Computed values

Formula & Functional & Remark & Result \\
\hline
surface step CH$_{2}$CN* + O* → CHCN* + OH* on the (110) face of tungsten & harmonic transition-state theory on r2SCAN+rVV10//rev-vdW-DF2 & the same calculation in rev-vdW-DF2 missed its lab check on barriers & log10 of the site-normalized forward rate constant in s⁻¹ at unit coverages, 200 °C -5.4; log10 of the site-normalized forward rate constant in s⁻¹ at unit coverages, 300 °C -2.2; log10 of the site-normalized forward rate constant in s⁻¹ at unit coverages, 400 °C 0.0; lg(k$_{rev}$/s⁻¹) at 300 °C, site-normalised, unit coverages 6.1 \\
the reaction SiH2Br* → SiHBr* + H* on Si-terminated ZrSi2(021) (axes c < a < b) & harmonic transition-state theory on optB88-vdW//rev-vdW-DF2 & the same calculation in rev-vdW-DF2 missed its lab check on barriers & log10 of the rate constant of the forward reaction in s⁻¹ at 200 °C 7.1; log10 of the rate constant of the forward reaction in s⁻¹ at 300 °C 8.1; log10 of the rate constant of the forward reaction in s⁻¹ at 400 °C 8.8; lg(k$_{rev}$/s⁻¹) at 300 °C, site-normalised, unit coverages 5.5 \\
*CHOH → *COH + *H on NiSi$_{2}$(111) (Si-terminated) & harmonic transition-state theory on rev-vdW-DF2 & this method missed its lab check on barriers & log10 of the rate constant of the forward reaction in s⁻¹ at 200 °C -0.9; log10 of the rate constant of the forward reaction in s⁻¹ at 300 °C 1.5; log10 of the rate constant of the forward reaction in s⁻¹ at 400 °C 3.2; lg(k$_{rev}$/s⁻¹) at 300 °C, site-normalised, unit coverages 6.4 \\
surface step CH$_{3}$C(C)C(C)CH$_{2}$* + O* → CH$_{2}$C(C)C(C)CH$_{2}$* + OH* on the (10-15) face of ruthenium & harmonic transition-state theory on rev-vdW-DF2 & this method missed its lab check on barriers & log10 of the site-normalized forward rate constant in s⁻¹ at unit coverages, 200 °C -0.8; log10 of the site-normalized forward rate constant in s⁻¹ at unit coverages, 300 °C 1.5; log10 of the site-normalized forward rate constant in s⁻¹ at unit coverages, 400 °C 3.2; lg(k$_{rev}$/s⁻¹) at 300 °C, site-normalised, unit coverages 3.2 \\